formula	theory	result
monoclinic TaON(100)/cubic Ca2Ta2O7(100) interface	r2SCAN+rVV10	shortest distance across 1.92 Å; interface dipole -0.337 eV
cubic Ag(111)/orthorhombic LaFeO3(110) interface, fit 3	r2SCAN+rVV10	shortest distance across 2.34 Å; interface dipole 0.941 eV
Fm-3m Pt(111) on R-3m B(10-11)	r2SCAN+rVV10	shortest distance across 2.05 Å
P21/c MoO2(10-1) on Fm-3m Li2O(111), fit 2	r2SCAN+rVV10	shortest distance across 2.03 Å; interface dipole 0.739 eV